Calculated properties

Crystal & Symmetry & System & Method & Computed band gap Eg [eV] \\
\hline
Lu2Zr2O7 & C2/m & (110) surface, 10.9 Å film & EV93 & 3.86 \\
BeHgS2 & Pmn21 & - & GW (G0W0 from PBE) & 1.94 \\
In2Al2P3As & P3m1 & (11-20) surface, 6.1 Å film & DFT-r2SCAN & 1.48 \\
LaAg2Zn2 & - & (100) slab, approximately 8 Å thick, indexed in the ordered unit cell, with Hg on the outermost Ag sites & DFT-HSE06 & 0.00 \\
NiO2 & P63mc & sheet, 4 layers & HSE06+D3 & 2.76 \\
ZrIrP & P-62m & (10-10) slab, film 22.1 angstroms in thickness & rev-vdW-DF2 & 0.00 \\
W3Mo3Al2 & R32 & (10-10) slab, film 10.1 angstroms in thickness & HISS & 0.00 \\
BeHg4Te5 & Cm & (010) slab, film 8.9 angstroms in thickness & HSEsol & 1.48 \\